Computed values

WMo3Se8 (P-6m2), uniaxial strain ε = +0.5% along [1-100] / PBE+D3(BJ) / energy relative to the unstrained structure 0.273 meV/atom / longitudinal stress in uniaxial tension (+) or compression (−) 0.883 GPa
TiCoIrAl (Pmmm), (010)-plane biaxial strain: -1% / SevenNet-l3i5 (machine-learned potential) / energy relative to the unstrained structure 2.639 meV/atom / average of the two in-plane principal stresses (tension taken as positive) -3.208 GPa
Nb3V3Sn2 (R32), (0001)-plane biaxial strain: -0.8% / MACE-MPA-0 (machine-learned potential) / energy relative to the unstrained structure 1.534 meV/atom / average of the two in-plane principal stresses (tension taken as positive) -1.820 GPa
Sn2SSe (Pmm2), -1.5% uniaxial strain along [001] / PBE / energy relative to the unstrained structure 0.749 meV/atom / longitudinal stress in uniaxial tension (+) or compression (−) -0.591 GPa
cubic silicon nitride, (110)-plane biaxial strain: -0.8% / PET-OMAD-S (machine-learned potential) / energy relative to the unstrained structure 2.566 meV/atom / average of the two in-plane principal stresses (tension taken as positive) -6.249 GPa
HfZrTi2Se8 (P3m1), (0001)-plane biaxial strain: +1% / r²SCAN+D3(BJ) / energy relative to the unstrained structure 1.846 meV/atom / average of the two in-plane principal stresses (tension taken as positive) 1.375 GPa
In2GaAl2N5 (R3m), (0001)-plane biaxial strain: -1.2% / PBEsol / energy relative to the unstrained structure 4.208 meV/atom / average of the two in-plane principal stresses (tension taken as positive) -4.375 GPa
bcc indium, uniaxial strain ε = -1% along [111] / SevenNet-l3i5 (machine-learned potential) / energy relative to the unstrained structure -0.019 meV/atom / longitudinal stress in uniaxial tension (+) or compression (−) 0.022 GPa
Mn2FeCo (Immm), +0.8% biaxial strain in the (001) plane / MEAM (force field) / energy relative to the unstrained structure 1.424 meV/atom / average of the two in-plane principal stresses (tension taken as positive) 2.384 GPa
palladium(II) selenide (P4_2/m), uniaxial strain ε = +2% along [100] / MACE-MPA-0 (machine-learned potential) / energy relative to the unstrained structure 1.535 meV/atom / longitudinal stress in uniaxial tension (+) or compression (−) 1.200 GPa
stannite CuZn2GaS4, uniaxial strain ε = -1.5% along [001] / PBEsol / energy relative to the unstrained structure 0.826 meV/atom / longitudinal stress in uniaxial tension (+) or compression (−) -0.897 GPa
HfZr3O8 (P-4m2), (001)-plane biaxial strain: -0.8% / rev-vdW-DF2 / energy relative to the unstrained structure 2.837 meV/atom / average of the two in-plane principal stresses (tension taken as positive) -4.620 GPa
antifluorite lithium selenide (Fm-3m), (110)-plane biaxial strain: +0.5% / r2SCAN / energy relative to the unstrained structure 0.158 meV/atom / average of the two in-plane principal stresses (tension taken as positive) 0.402 GPa
Pb2SnS2Se (Imm2), +3% biaxial strain in (001), no Poisson relaxation / PBEsol / energy relative to the unstrained structure 17.44 meV/atom / average of the two in-plane principal stresses (tension taken as positive) 3.443 GPa
Pb2HfZrO6 (R3m), +1% uniaxial strain along [11-20], other dimensions held / PBEsol / energy relative to the unstrained structure 0.910 meV/atom / longitudinal stress in uniaxial tension (+) or compression (−) 2.423 GPa
FePdCo2 (I4/mmm), +1.2% biaxial strain in the (001) plane / CHGNet 0.3.0 (machine-learned potential) / energy relative to the unstrained structure 0.253 meV/atom / average of the two in-plane principal stresses (tension taken as positive) 0.233 GPa
YScIn2N4 (Cm), (100)-plane biaxial strain: -2% / PBE / energy relative to the unstrained structure 12.69 meV/atom / average of the two in-plane principal stresses (tension taken as positive) -7.816 GPa
arsenic triiodide, 2D sheet, in-plane ε_xx = ε_yy = +2% / r2SCAN / energy relative to the unstrained structure 3.667 meV/atom / mean in-plane 2D stress (positive = tensile) 0.482 N/m
Hf2ZrTaO8 (Amm2), -4.5% uniaxial strain along [010], other dimensions held / PBEsol (remark: doubtful) / energy relative to the unstrained structure 26.92 meV/atom
InGa3N4 (Cm), -3% biaxial strain in the (100) plane / LDA / energy relative to the unstrained structure 28.19 meV/atom / average of the two in-plane principal stresses (tension taken as positive) -12.61 GPa
ZrTi4N5 (C2/m), -2% uniaxial strain along [010] / PET-OMat-S (machine-learned potential) / energy relative to the unstrained structure 4.647 meV/atom / longitudinal stress in uniaxial tension (+) or compression (−) -7.418 GPa
cubic sodium selenoantimonate (I-43m), (001)-plane biaxial strain: +1% / PBEsol / energy relative to the unstrained structure 0.600 meV/atom / average of the two in-plane principal stresses (tension taken as positive) 0.380 GPa
Ba2HfZrO6 (Fm-3m), (001)-plane biaxial strain: +1% / PBEsol / energy relative to the unstrained structure 3.078 meV/atom / average of the two in-plane principal stresses (tension taken as positive) 3.560 GPa
Nb2WMoS8 (P-6m2), +1% uniaxial strain along [11-20], other dimensions held / rev-vdW-DF2 / energy relative to the unstrained structure 0.927 meV/atom / longitudinal stress in uniaxial tension (+) or compression (−) 1.948 GPa
FeNi2ZnAl2 (Pm), +1% uniaxial strain along [001] / PET-OMat-S (machine-learned potential) / energy relative to the unstrained structure 0.533 meV/atom / longitudinal stress in uniaxial tension (+) or compression (−) 1.446 GPa
Tl2InGaSe4 (I-42m), uniaxial strain ε = +3% along [001] / SevenNet-0 (machine-learned potential) / energy relative to the unstrained structure 4.282 meV/atom / longitudinal stress in uniaxial tension (+) or compression (−) 1.601 GPa
Ni6GaAl (P4/mmm), (001)-plane biaxial strain: +1% / PET-OMat-S (machine-learned potential) / energy relative to the unstrained structure 1.312 meV/atom / average of the two in-plane principal stresses (tension taken as positive) 1.807 GPa
TaNbP2 (Pc), (001)-plane biaxial strain: +2% / PBEsol / energy relative to the unstrained structure 14.76 meV/atom / average of the two in-plane principal stresses (tension taken as positive) 7.640 GPa
Sn2OF2 (C2/m), (100)-plane biaxial strain: +1.6% / rev-vdW-DF2 / energy relative to the unstrained structure 0.675 meV/atom / average of the two in-plane principal stresses (tension taken as positive) 0.633 GPa
MnFeNi2P2 (Pmn2_1), (001)-plane biaxial strain: +1% / PET-OMat-S (machine-learned potential) / energy relative to the unstrained structure 1.803 meV/atom / average of the two in-plane principal stresses (tension taken as positive) 2.585 GPa
hafnium silicate (I4_1/amd), under +4.5% shear between [110] and [001] / PET-OMAD-S (machine-learned potential) / energy relative to the unstrained structure 7.297 meV/atom / σ_shear 4.853 GPa
Na2MgSn (P63/mmc), -1.5% biaxial strain in the (0001) plane / PET-OMat-S (machine-learned potential) / energy relative to the unstrained structure 3.100 meV/atom / average of the two in-plane principal stresses (tension taken as positive) -1.226 GPa